When fluorite-type Sn2Pt is calculated with r²SCAN+rVV10, the shear modulus is 28.6 GPa and the Young's modulus is 79 GPa.

We ran r²SCAN+rVV10 on cubic K2TeBr6 in Fm-3m and found that its shear modulus is 8 GPa and its Young's modulus is 22 GPa.

When BaLa2PtO5 in P4/mbm is calculated with r2SCAN meta-GGA, the shear modulus is 50 GPa and the Young's modulus is 133 GPa.

We ran r2SCAN meta-GGA on antiperovskite AuRb3O and found that its shear modulus is 10 GPa and its Young's modulus is 26 GPa.

We ran r²SCAN+U on monoclinic NiKSbO4 in Cm and found that its shear modulus is 37 GPa and its Young's modulus is 95 GPa.

When rutile-type TaO2 is calculated with r2SCAN meta-GGA, the shear modulus is 114 GPa and the Young's modulus is 301 GPa.

We ran r²SCAN+U on monoclinic Mn2O5P in C2/c and found that its shear modulus is 64 GPa and its Young's modulus is 166 GPa.

We ran r2SCAN meta-GGA on cubic Zr3ScN4 in Pm-3m and found that its shear modulus is 170 GPa and its Young's modulus is 418 GPa.

We ran r2SCAN meta-GGA on orthorhombic LiCN in Pnma and found that its shear modulus is 4 GPa and its Young's modulus is 11 GPa.

We ran r2SCAN meta-GGA on Y2Ni4GeP3 in P4mm and found that its shear modulus is 84 GPa and its Young's modulus is 211 GPa.

We ran r2SCAN meta-GGA on La2Ni4GeP3 in P4mm and found that its shear modulus is 67 GPa and its Young's modulus is 166 GPa.

When Y2NiZn16 in R3m is calculated with r2SCAN meta-GGA, the shear modulus is 52 GPa and the Young's modulus is 134 GPa.

When K2Cu5Te5 in Cmcm is calculated with r2SCAN meta-GGA, the shear modulus is 12.4 GPa and the Young's modulus is 32 GPa.

We ran r2SCAN meta-GGA on monoclinic Al7YN8 in Cm and found that its shear modulus is 93 GPa and its Young's modulus is 240 GPa.

When monoclinic Hf4ON in P21/c is calculated with r2SCAN meta-GGA, the shear modulus is 117 GPa and the Young's modulus is 291 GPa.

When monoclinic In3Rh2La3 in C2/m is calculated with r2SCAN meta-GGA, the shear modulus is 32 GPa and the Young's modulus is 82 GPa.